Q: What does PBE0 give for YScAl$_{2}$O$_{6}$ in R3, rhombohedral (remark: doubtful: it includes the strain energy of another functional's geometry)?
A: The enthalpy of mixing ΔH$_{mix}$ from the R3 end members YAl$_{3}$O$_{6}$ and YSc$_{3}$O$_{6}$ is 68.32 meV per atom.